{"formula": "GaN(10-10), with one OH on each top Ga and one H on each top N", "case": "recoil ejection of Ga(OH) from the surface, kick along the outward normal to the group Ga(OH) as a whole, which has 3 Ga-N bonds to the surface and whose Ga lies 2.15 Å below the highest atom, 0.99 nm² cell at 0 K, one trajectory after a recoil of 12.06 eV", "xc": "r2SCAN molecular dynamics", "force pulling the Ga(OH) back (at 10.3 fs) [eV/Å]": 4.51, "force pulling the Ga(OH) back (at 20.8 fs) [eV/Å]": 5.55, "force pulling the Ga(OH) back (at 34.3 fs) [eV/Å]": 5.19, "force pulling the Ga(OH) back (at 50.8 fs) [eV/Å]": 3.77, "force pulling the Ga(OH) back (at 73.3 fs) [eV/Å]": 2.36, "force pulling the Ga(OH) back (at 103.3 fs) [eV/Å]": 0.72}